DFT results

DFT-r2SCAN gives AlAs:Be (F-43m, N_Be = 6.8×10²⁰ cm⁻³, 3.12% of Al sites) (periodic dopants in the neutral charge state, lattice vectors of the r2SCAN-relaxed undoped host, spin-orbit effects omitted) (remark: not checked against measurements) a scattering potential of the dopant for valence band holes (product of cell volume and r.m.s. matrix element, wave vector change 0.55 Å⁻¹, 0.17 eV from the band edge) of 28 eV Å³.
LAK on r2SCAN geometries predicts that Zn-substituted GaP (F-43m, Ga-site dopant fraction 6.25%, dopant concentration 1.5×10²¹ cm⁻³) (periodic dopants in the neutral charge state, lattice vectors of the r2SCAN-relaxed undoped host, spin-orbit effects omitted) (remark: not checked against measurements) has a scattering potential of the dopant for valence band holes (product of cell volume and r.m.s. matrix element, wave vector change 0.81 Å⁻¹, 0.29 eV from the band edge) of 66 eV Å³.
TASK on r2SCAN geometries predicts that Li-substituted ZnSe (F-43m, Zn-site dopant fraction 6.25%, dopant concentration 1.4×10²¹ cm⁻³) (periodic dopants in the neutral charge state, lattice vectors of the r2SCAN-relaxed undoped host, spin-orbit effects omitted) (remark: not checked against measurements) has a scattering potential of the dopant for valence band holes (product of cell volume and r.m.s. matrix element, wave vector change 0.78 Å⁻¹, 0.21 eV from the band edge) of 30 eV Å³.